Computed values

Q: What does OFR2 give for Cr2Fe (No. 63) (remark: doubtful: it includes the strain energy of another functional's geometry)?
A: The formation enthalpy is 0.2 eV per atom.

Q: What does PET-OMat-S (machine-learned potential) give for VIr2Ga (No. 225)?
A: The formation enthalpy is -0.3 eV per atom.

Q: What does r2SCAN+SOC give for TiIr2In (I4/mmm)?
A: The formation enthalpy is -0.6 eV per atom.

Task: estimate the r2SCAN-L result for TaAuAl (No. 194).
Answer: formation enthalpy -0.1 eV per atom

Q: What does PET-OMAD-S+D3(BJ) (machine-learned potential) give for K4ZnSb2 (No. 166)?
A: The formation enthalpy is -0.4 eV per atom.

Q: What does DFT (r2SCAN) give for LaCo2B2 (No. 70)?
A: The formation enthalpy is -0.4 eV per atom.

Task: estimate the DFT (LDA) result for HfNbO4 (No. 109) (remark: doubtful: it includes the strain energy of another functional's geometry).
Answer: formation enthalpy -3.3 eV per atom

Task: estimate the DFT (r2SCAN) result for Sr2RuGaO6 (Fm-3m) (remark: not the ground state).
Answer: formation enthalpy -2.3 eV per atom

Task: estimate the hybrid DFT (HSE06) result for Cs4ZnAs2 (No. 166).
Answer: formation enthalpy -0.5 eV per atom

Q: What does PET-OMat-S (machine-learned potential) give for SrPdTe (F-43m)?
A: The formation enthalpy is -1.0 eV per atom.

Q: What does PBEsol+D3(BJ) give for H2Cd2O3 (No. 164)?
A: The formation enthalpy is -1.1 eV per atom.

Task: estimate the PET-MAD-S 1.6 (machine-learned potential) result for Pb3CdSe2Te2 (R3m).
Answer: formation enthalpy -0.5 eV per atom